First-principles data

With PBEsol, we obtain for ordered ZrGe₀.₅Si₀.₅O₄ in Pm a density of 5.331 g/cm³, a mean distance to the closest neighbouring atom of 1.903 Å, a cell length a of 4.541 Å, a lattice parameter b of 3.048 Å, a c-axis length of 9.254 Å and a β (conventional cell) of 90.48 deg. With LDA, we obtain for a Cl dopant on a N site (next to 2 Hf and 4 Zr) in ordered Hf₀.₂₅Zr₀.₇₅N in Imm2 (25% Cl) a DOS near E_F (about ±0.4 eV) of 0.400 states/eV per atom. With PBE0@PBE, we obtain for the (010) surface of Zn2SSe in Pmc21 (13.7 Å film) a computed E_g of 3.38 eV. Calculations on YGaAlN3 in Cc with PBEsol yield an arithmetic mean of the Voigt and Reuss shear moduli of 66.31 GPa and a polycrystalline Young's modulus (Hill) of 175.5 GPa. Calculations on the (1 1 0) surface plane of Os-Rh-Al compound OsRhAl₂ in Fm3̄m (8.4 Å film) with PBEsol yield a work function of 4.94 eV. Calculations on a sheet of Sb2OS2 in C2/m (1 layer) with r2SCAN+D3(BJ) yield an ionization potential of 5.55 eV. Calculations on K4NiPdAs4 in C2/m with HSE06 yield a computed E_g of 1.45 eV. With MACE-MPA-0 (machine-learned potential), we obtain for SiGe3O8 in P1 a mixing energy relative to SiO₂ and GeO₂ in the P1 structure of 8.528 meV/atom. Calculations on a (1 1 0)-oriented AgAsIP surface in Pmm2 (8.2 Å film) with PBEsol yield a specific surface energy of 0.08 J/m^2. With LDA, we obtain for a sheet of 3R-MoS2 in R3m (4 layers) an electron effective mass m* of 0.70 mₑ. With PBEsol, we obtain for a substitutional Bi impurity in trigonal Se in P3₂21 (1 in 27) a cell length a of 4.068 Å, a c-axis length of 5.162 Å, an average distance from the impurity site to the 2 nearest atoms of 2.748 Å and a volumetric strain based on volume per atom of 2.449 %. Calculations on orthorhombic NiSiTi in Pnma with r²SCAN (remark: doubtful: it includes the strain energy of another functional's geometry) yield a ΔE_f of -0.87 eV per atom. With PET-MAD-S 1.6 (machine-learned potential), we obtain for InGa3N4 in P-43m a volume per atom of 12.4 Å³ per atom. With revPBE, we obtain for the (100) surface of Ga3PAs2 in Imm2 (4.0 Å film) an ionization potential of 5.17 eV. Calculations on the (110) surface of chalcopyrite AgInSe2 in I-42d (10.9 Å film) with r²SCAN yield a conduction band minimum below the vacuum level of 4.56 eV. With PBEsol, we obtain for a (112̄0)-oriented AlB2-type B₂Y surface in P6/mmm (9.8 Å film) a work function of 3.04 eV.